Computed values

- Cu3TeSe2 (Imm2): DFT-r2SCAN net spin moment 0.00 μB per atom
- BaPtPb3 intermetallic (#107), element: Ba: a learned potential, harmonic, on a structure that the potential relaxed and DFT didn't lowest Γ-point optical phonon frequency from a machine-learned potential (negative if imaginary) 39 cm⁻¹, ML-potential frequency of the top Gamma-point phonon excluding the LO shift 141 cm⁻¹, minimum phonon frequency over cell-doubling q-points with a machine-learned interatomic potential (negative values denote imaginary frequencies) 22 cm⁻¹, most negative phonon frequency (MLIP, 0 if no imaginary modes) 0 cm⁻¹, highest phonon frequency from a machine-learned interatomic potential 148 cm⁻¹, mean phonon frequency ⟨ω⟩ (MLIP) 81 cm⁻¹
- weberite-type TaY3O7 (#20): DFT-r2SCAN G-modulus 87 GPa, Young's modulus 218 GPa
- mercury beryllium iodide HgBe5I12 (#23): DD-RSH-CAM with spin-orbit coupling calculated band-gap energy 4.44 eV
- zinc gallium tin arsenide ZnGaSnAs3 (#20), temperature: 300: DFT-HSE06 largest eigenvalue of the κl tensor at 300 K (HSE06 + BTE) 20.16 W/mK, average lattice thermal conductivity without isotope scattering at 300 K from the Boltzmann transport equation using HSE06 19.02 W/mK, τ_4ph⁻¹/τ_tot⁻¹ for heat-carrying phonons at T = 300 K (HSE06, Boltzmann equation) 9.0 %, thermal-conductivity-weighted median phonon mean free path at 300 K from HSE06 BTE calculations 300.5 nm, lattice contribution to the a-axis thermal conductivity at 300 K (HSE06 + BTE) 18.80 W/mK, b-axis lattice thermal conductivity at 300 K (HSE06, phonon BTE) 16.80 W/mK
- PtBe4Zn intermetallic (#216): DFT-r2SCAN bulk elastic modulus 170 GPa
- ordered In0.5Ga0.5P (#26), temperature: 300: r²SCAN+rVV10 r2SCAN-BTE phonon thermal conductivity at 300 K, maximised over all directions 57.71 W/mK, direction-averaged phonon thermal conductivity of the isotopically pure crystal at 300 K from the Boltzmann transport equation with r2SCAN 53.12 W/mK, four-phonon scattering rate of heat-carrying phonons normalized to their total rate at 300 K (Boltzmann equation, r2SCAN functional) 23.5 %, phonon MFP at 50% of cumulative κL at 300 K from the Boltzmann transport equation with r2SCAN 513.1 nm, a-axis lattice thermal conductivity at 300 K (r2SCAN, phonon BTE) 57.71 W/mK, κ_lat,b (300 K, BTE, r2SCAN) 49.81 W/mK
- HgV2O6 (C2/m): r²SCANh E_f -2.06 eV per atom
- nickel gallium oxide Ni3GaO7 (#2): DFT-r2SCAN E_f -1.16 eV per atom
- sodium silver aluminum silicide NaAgAl3Si (#129): DFT-r2SCAN net spin moment 0.00 μB per atom
- Cu2SiSe3 (#9): DFT-r2SCAN net spin moment 0.00 μB per atom
- ZnCd2Mg4Li14Si7Te28 (#82): r²SCAN with the gap of HSE06, with independent particles extinction coefficient k of the film at 248 nm 1.62, Re(ñ) of the film at 248 nm 2.77